formula  system  functional  remark  enthalpy relative to the separated reactants at 298 K [kJ/mol]
reactant complex (RC) for the ligand-exchange reaction Rh(CH₂CHCH₂)₃ + Al(CH₃)₂Cl → Rh(CH₂CHCH₂)₂Cl + Al(CH₂CHCH₂)(CH₃)₂ in the gas phase  singlet spin state  PBE0-D3(BJ)//ωB97X-D3(BJ)  not checked against measurements  -50.3
post-reactive complex in the gas-phase reaction of IrCl₃ with HI to give IrCl₂I and HCl  spin multiplicity 3  ωB97M-V//ωB97X-D3(BJ)  not checked against measurements; strong spin-orbit coupling is left out  -104.3
reactant complex of the gas-phase oxygen transfer WO3 + CO → WO2 + CO2  singlet spin state  PW6B95-D3(BJ)//ωB97X-D3(BJ)  not checked against measurements  -135.7
product complex of the gas-phase reaction Si(CH3)3(NHSi(CH3)3) + Si(NH2)(OSiH3)3 → Si(CH3)3(NHSi(OSiH3)3) + Si(CH3)3(NH2)  singlet; second reactant: a molecular model of an amino group on oxide; surface modeled: silicon oxynitride  r²SCAN-D4//ωB97X-D3(BJ)  not checked against measurements  -39.4
intermediate of the gas-phase ligand exchange Ru(C2H5)Cp(CO)2 + AlCl3 → Ru(C2H5)Cl(CO)2 + AlCpCl2  singlet, with both the reactant and the product bonds  PBE0-D3(BJ)//ωB97X-D3(BJ)  not checked against measurements  -26.4
complex of Mo(CH₃)F₅ with Al(CH₃)₂F formed when MoF₆ and Al(CH₃)₃ exchange ligands in the gas phase  singlet spin state  ωB97M-V//ωB97X-D3(BJ)  not checked against measurements  -198.4
reactant complex of the gas-phase ligand exchange Ru(EtCp)(dmpd) + Al(CH3)3 → Ru(dmpd)(CH3) + Al(EtCp)(CH3)2  singlet; dmpd: 2,4-dimethylpentadienyl  r²SCAN-D4//ωB97X-D3(BJ)  not checked against measurements  -44.8
product complex of the gas-phase ligand exchange Rh(hfac)(CO)2 + AlH3 → RhH(CO)2 + AlH2(hfac)  singlet; hfac: hexafluoroacetylacetonate  PW6B95-D3(BJ)//ωB97X-D3(BJ)  not checked against measurements  -263.4
reactant complex of the gas-phase abstraction Ni(dmap)2 + H → Ni(CH3N(CH3)CHCH(CH3)O)(dmap) + H2  doublet; dmap: 1-dimethylamino-2-propoxide  PW6B95-D3(BJ)//ωB97X-D3(BJ)  not checked against measurements  -79.6
reactant complex of the gas-phase reaction HfCpCl3 + SiF(OSiH3)3 → HfCl3F + Si(OSiH3)3(cyclo[CHCHCHCHCH])  singlet; second reactant: a molecular model of a fluoride; surface modeled: silica  PW6B95-D3(BJ)//ωB97X-D3(BJ)  not checked against measurements  -36.9
the product complex of the gas-phase ligand exchange IrF6 + SiH3N(CH3)2 → Ir(N(CH3)2)F5 + SiH3F  quartet  PW6B95-D3(BJ)//ωB97X-D3(BJ)  not checked against measurements; strong spin-orbit coupling is left out  -260.7
complex of BH(CH₃)₂ with BH₂CH₃ formed when B(CH₃)₃ and BH₃ exchange ligands in the gas phase  singlet spin state  PW6B95-D3(BJ)//ωB97X-D3(BJ)  not checked against measurements  -132.7
product complex of the gas-phase ligand exchange Ni(tmeda)Cl2 + AlH3 → NiH(tmeda)Cl + AlH2Cl  triplet; tmeda: tetramethylethylenediamine  PBE0-D3(BJ)//ωB97X-D3(BJ)  not checked against measurements  -153.1
reactant complex (RC) for the ligand-exchange reaction RhF₆ + SiH₂Cl₂ → RhClF₅ + SiH₂ClF in the gas phase  spin-3/2 state  ωB97M-V//ωB97X-D3(BJ)  not checked against measurements  -115.3
reactant complex of the gas-phase protolysis Cu(acac)2 + HCl → Cu(acac)Cl + Hacac  doublet; Hacac: acetylacetone (enol), acac: acetylacetonate  PW6B95-D3(BJ)//ωB97X-D3(BJ)  not checked against measurements  -31.8
the reactant complex of the gas-phase protolysis HfCl4 + CH3OH → Hf(CH3O)Cl3 + HCl  singlet  PW6B95-D3(BJ)//ωB97X-D3(BJ)  not checked against measurements  -76.8
reactant complex of the gas-phase abstraction Ru(cymene)(chd) + H → Ru(cyclo[CH2CHCHCHCHCH])(cymene) + H2  doublet; chd: 1,3-cyclohexadiene, cymene: p-cymene  ωB97M-V//ωB97X-D3(BJ)  not checked against measurements  -80.5
an intermediate of the gas-phase protolysis TiI4 + N2H4 → Ti(NH2NH)I3 + HI  singlet, whose only reacting bonds are the old H-N and the new Ti-N  r²SCAN-D4//ωB97X-D3(BJ)  not checked against measurements  -34.9
intermediate species in the vapor-phase ligand exchange of ZnCl₂ with Al(C₂H₅)₃ producing Zn(C₂H₅)Cl and Al(C₂H₅)₂Cl  singlet, with both the reactant and the product bonds  ωB97M-V//ωB97X-D3(BJ)  not checked against measurements  -105.1
product complex of the gas-phase reaction Ru(cyclo[CHCHCHCHN])(EtCp) + SiH(NH2)3 → RuH(cyclo[CHCHCHCHN]) + Si(NH2)3(cyclo[C(CH2CH3)CHCHCHCH])  singlet; second reactant: a molecular model of a hydride on nitride; surface modeled: silicon nitride  r²SCAN-D4//ωB97X-D3(BJ)  not checked against measurements  76.9
the reactant complex of the gas-phase reaction WCl5 + SiF(OH)(OSiH3)2 → W(OSiF(OSiH3)2)Cl4 + HCl  doublet; second reactant: a molecular model of a silanol beside a fluoride; surface modeled: silica  r²SCAN-D4//ωB97X-D3(BJ)  not checked against measurements; strong spin-orbit coupling is left out  -72.2
reactant complex of the gas-phase reaction MoH2Cp2 + Si(O)(OSiH3)2 → MoH(OSiH(OSiH3)2)Cp2  singlet; second reactant: a molecular model of a silanone, which is an Si=O; surface modeled: silica  PW6B95-D3(BJ)//ωB97X-D3(BJ)  not checked against measurements  -115.7
intermediate species in the vapor-phase ligand exchange of ZrCl₄ with BH₃ producing ZrHCl₃ and BH₂Cl  singlet, with both the reactant and the product bonds  PW6B95-D3(BJ)//ωB97X-D3(BJ)  not checked against measurements  -82.8
reactant complex of the gas-phase abstraction Ru(dmbd)(CO)3 + CH3 → Ru(CH3C(CH2)C(CH2)CH2)(CO)3 + CH4  doublet; dmbd: 2,3-dimethylbutadiene  PBE0-D3(BJ)//ωB97X-D3(BJ)  not checked against measurements  -6.1
reactant complex for the gas-phase reaction of MoOF₄ with Si(OH)₂(OSiH₃)₂ to form Mo(OSi(OH)(OSiH₃)₂)(OH)F₄  singlet; second reactant: a molecular model of a geminal silanol; surface modeled: silica  PBE0-D3(BJ)//ωB97X-D3(BJ)  not checked against measurements  -30.1
complex of Sn(CH₃)Cl₃ with Al(CH₃)₂Cl formed when SnCl₄ and Al(CH₃)₃ exchange ligands in the gas phase  singlet spin state  r²SCAN-D4//ωB97X-D3(BJ)  not checked against measurements  -157.8
the reactant complex of the gas-phase reaction CH3C(O)OH + SiH(OSiH3)3 → H2 + Si(OSiH3)3(OC(O)(CH3))  singlet; second reactant: a molecular model of a hydride; surface modeled: silica  PBE0-D3(BJ)//ωB97X-D3(BJ)  not checked against measurements  -31.0
reactant complex of the gas-phase reaction Ru(C2H5)Cp(CO) + C6H5OH → RuH(OC6H5)(C2H5)Cp(CO)  singlet; second reactant: a molecular model of a phenolic hydroxyl; surface modeled: an oxidised carbon mask, or a resist  r²SCAN-D4//ωB97X-D3(BJ)  not checked against measurements  -33.5
complex of Al(C₂H₅)(CH₃)₂ with Zn(C₂H₅)Cl formed when Al(CH₃)₂Cl and Zn(C₂H₅)₂ exchange ligands in the gas phase  singlet spin state  PBE0-D3(BJ)//ωB97X-D3(BJ)  not checked against measurements  -71.4
reactant complex of the gas-phase reaction Si(CH3)2(N(CH3)2)2 + cyclo[OSiH2OSiH2OSiH2] → Si(CH3)2(N(CH3)2)(OSiH2OSiH2OSiH2N(CH3)2)  singlet; second reactant: a molecular model of a siloxane ring of three Si; surface modeled: silica  PW6B95-D3(BJ)//ωB97X-D3(BJ)  not checked against measurements  -25.7
an intermediate of the gas-phase reaction Al(CH3CH(CH3)O)(CH3)2 + SiH(OSiH3)3 → Al(Si(OSiH3)3)(CH3)2 + CH3CH(CH3)OH  singlet, whose only reacting bonds are the old Al-O and the new H-O; second reactant: a molecular model of a hydride; surface modeled: silica  PBE0-D3(BJ)//ωB97X-D3(BJ)  not checked against measurements  69.9
intermediate in the oxidative addition reaction Ir(CH₂CHCH₂)(CO)₂ + H₂ → IrH₂(CH₂CHCH₂)(CO)₂ in the gas phase  singlet, with both the reactant and the product bonds  r²SCAN-D4//ωB97X-D3(BJ)  not checked against measurements  24.6